Calculated properties

According to r²SCAN+rVV10, the etch step (*Ge)(*GeH)2GeH + H2O(g) → (*Ge)(*GeH)GeH(OH) + *GeH2 (H2O breaking the Ge-Ge chain bond) on Ge(110), with one H on each top Ge atom (1.36 nm² cell) has a length of the new Ge-O bond in the product of 1.81 Å and a length of the new Ge-H bond in the product of 1.53 Å.

According to r²SCAN+rVV10, the etch step (*Si)2(*SiH)GeH + H2O2(g) → (*Si)(*SiH)GeH(OH) + *Si(OH) (H2O2 breaking the Ge-Si back bond) on 2×1-reconstructed Si$_{0.5}$Ge$_{0.5}$(100) surface, one H per dimer atom (initial first coordination shell of one Ge: H at 1.54 Å and Si at 2.40, 2.41, 2.44 Å, in-plane cell area 1.22 nm²) (remark: one random arrangement of the alloy) has a length of the new Ge-O bond in the product of 1.84 Å and a length of the new Si-O bond in the product of 1.65 Å.

According to r²SCAN+rVV10, the reaction O-H* + GeCl4 → O-GeCl3* + HCl on dehydrated a-SiO$_{2}$ (1.4 free OH nm⁻², strained and exposed Si) (1.45 nm² supercell) (remark: one patch of a glass that a learned potential made; the slab has a lower form) has a length of the new Ge-O bond in the product of 1.74 Å.